With r2SCAN, we obtain for monoclinic BeMgSe2 (space group No. 8) an elastic stiffness C44 of 30.3 GPa, an elastic stiffness C55 of 33.4 GPa, an elastic stiffness C66 of 21.5 GPa, an elastic stiffness C15 of 2.0 GPa, an elastic stiffness C25 of 7.5 GPa and an elastic stiffness C35 of -10.3 GPa.
With r2SCAN+rVV10, we obtain for monoclinic As2BaIn2 (space group No. 10) (300 K) a κL ∥ a (within one 100 nm grain) of 1.6 W m⁻¹ K⁻¹, a lattice contribution to the thermal conductivity along b within one grain of size 100 nm of 2.4 W m⁻¹ K⁻¹ and a single-grain lattice thermal conductivity κl (c axis, 100 nm grain) of 1.4 W m⁻¹ K⁻¹.
Calculations on tetragonal FGd4Na5O16Si4 (space group No. 82) (300 K) with r2SCAN yield a frequency at 50% cumulative lattice thermal conductivity of 53 1/cm and a frequency at 90% cumulative lattice thermal conductivity of 240 1/cm.
With r2SCAN+U, we obtain for trigonal F6LiNiSr (space group No. 163) a formation enthalpy of -2.96 eV atom⁻¹.